First-principles data

Q: What does GGA-PBEsol give for the SrCa₂MgPb₂ (100) surface (#31) (t_film = 5.1 Å) (remark: doubtful: it includes the strain energy of another functional's geometry)?
A: The surface energy is 0.60 J/m2.

Task: estimate the PET-OMAD-S (machine-learned potential) result for the InGaAsSb (11-20) surface (#156) (t_film = 4.4 Å).
Answer: surface energy 0.34 J/m2

Task: estimate the EAM (force field) result for the (001) surface of CoCu2 (I4/mmm) (5.5 Å film).
Answer: surface energy 1.47 J/m2

Q: What does GGA-PBEsol give for the cubic strontium fluoride (111) surface (#225) (t_film = 10.0 Å)?
A: The surface energy is 0.38 J/m2.
As measured, it has a surface energy of 0.356 J/m² (single crystal, (111) face, cleavage).

Task: estimate the PET-MAD-S 1.6 (machine-learned potential) result for the InAlSb₂ (11-20) surface (#156) (t_film = 4.5 Å).
Answer: surface energy 0.43 J/m2

Q: What does BLYP give for the MoGeSi (110) surface (#107) (t_film = 9.2 Å) (remark: doubtful: it includes the strain energy of another functional's geometry)?
A: The surface energy is 1.21 J/m2.

Task: estimate the rev-vdW-DF2 result for the MgAg₂Al (110) surface (#225) (t_film = 4.6 Å) (remark: doubtful: it includes the strain energy of another functional's geometry).
Answer: surface energy 0.91 J/m2

Q: What does GGA-PBEsol give for the C14 TaCo₂ (10-10) surface (#194) (t_film = 12.2 Å)?
A: The surface energy is 3.10 J/m2.

Q: What does MS2 give for the face-centered cubic ruthenium metal (111) surface (t_film = 13.0 Å) (remark: doubtful: it includes the strain energy of another functional's geometry)?
A: The surface energy is 2.77 J/m2.

Task: estimate the PET-OMAD-S (machine-learned potential) result for the vacancy-ordered double perovskite Rb₂WCl₆ (111) surface (#225) (t_film = 22.7 Å).
Answer: surface energy 0.08 J/m2

Task: estimate the GGA-PBEsol result for the ScAlN₂ (110) surface (#123) (t_film = 8.6 Å).
Answer: surface energy 1.17 J/m2

Q: What does PET-MAD-S 1.6 (machine-learned potential) give for the Ti₂NbCN₂ (10-10) surface (#164) (t_film = 5.3 Å)?
A: The surface energy is 2.90 J/m2.

Task: estimate the GGA-PBE result for the hafnium titanate (100) surface (#113) (t_film = 9.5 Å).
Answer: surface energy 0.83 J/m2

Task: estimate the GGA-PBE result for the iron (001) surface (#225) (t_film = 13.6 Å) (remark: doubtful: it includes the strain energy of another functional's geometry).
Answer: surface energy 3.68 J/m2
Experiment gives Fe (phase not stated) a mean surface energy of 2.1 J/m² (generally measured just below melting point).

Task: estimate the GGA-PBE result for the FeB-type titanium monosilicide (100) surface (#62) (t_film = 6.5 Å) (remark: doubtful: it includes the strain energy of another functional's geometry).
Answer: surface energy 2.34 J/m2

Q: What does GGA-PBEsol give for the (010) surface of YTaSi2 (Pmc21) (5.3 Å film)?
A: The surface energy is 1.76 J/m2.

Q: What does SevenNet-0 (machine-learned potential) give for the (100) surface of Re2SiGe (P21) (9.6 Å film)?
A: The surface energy is 1.13 J/m2.

Task: estimate the GGA-PBEsol result for the TiW₂CN₂ (11-20) surface (#187) (t_film = 8.6 Å).
Answer: surface energy 3.59 J/m2

Q: What does GGA-PBE give for the HfSiC₂ (11-20) surface (#156) (t_film = 8.2 Å) (remark: doubtful: it includes the strain energy of another functional's geometry)?
A: The surface energy is 1.58 J/m2.

Task: estimate the PW91 result for the (0001) surface of MoPb2 (P6222) (5.0 Å film) (remark: doubtful: it includes the strain energy of another functional's geometry).
Answer: surface energy 0.02 J/m2

Q: What does SevenNet-l3i5 (machine-learned potential) give for the (11-20) surface of Mn2SbBi (P-6m2) (8.4 Å film)?
A: The surface energy is 0.80 J/m2.

Q: What does GGA-PBE give for the (100) surface of MnP-type PdGe (Pnma) (11.4 Å film) (remark: doubtful: it includes the strain energy of another functional's geometry)?
A: The surface energy is 1.25 J/m2.

Q: What does LDA give for the Cr₂SbTe (11-20) surface (#187) (t_film = 4.0 Å) (remark: doubtful: it includes the strain energy of another functional's geometry)?
A: The surface energy is 0.82 J/m2.

Q: What does GGA-PBEsol give for the D022 vanadium trialuminide (100) surface (t_film = 7.5 Å) (remark: doubtful: it includes the strain energy of another functional's geometry)?
A: The surface energy is 2.09 J/m2.

Q: What does BLYP give for the PdNiGe₂ (010) surface (#26) (t_film = 6.0 Å) (remark: doubtful: it includes the strain energy of another functional's geometry)?
A: The surface energy is 0.81 J/m2.

Task: estimate the PW91 result for the (10-10) surface of NiAs-type RhBi (P63/mmc) (14.5 Å film) (remark: doubtful: it includes the strain energy of another functional's geometry).
Answer: surface energy 0.75 J/m2

Q: What does PET-OMat-S (machine-learned potential) give for the WTiN₂ (10-10) surface (#164) (t_film = 9.8 Å)?
A: The surface energy is 0.98 J/m2.

Q: What does GGA-PBEsol give for the TiTa₂Ru₃ (101) surface (#123) (t_film = 8.7 Å)?
A: The surface energy is 2.95 J/m2.

Task: estimate the PW91 result for the HfWC (11-20) surface (#156) (t_film = 6.2 Å) (remark: doubtful: it includes the strain energy of another functional's geometry).
Answer: surface energy 3.08 J/m2

Task: estimate the GGA-PBE result for the (10-10) surface of hexagonal Na3Sb (P63/mmc) (13.9 Å film).
Answer: surface energy 0.64 J/m2

Task: estimate the PET-OMAD-S (machine-learned potential) result for the (100) surface of Pb5S2Se2Te (I4mm) (4.3 Å film).
Answer: surface energy 0.23 J/m2

Task: estimate the LDA result for the In₂GaAl₂As₅ (11-20) surface (#160) (t_film = 4.1 Å) (remark: doubtful: it includes the strain energy of another functional's geometry).
Answer: surface energy 0.63 J/m2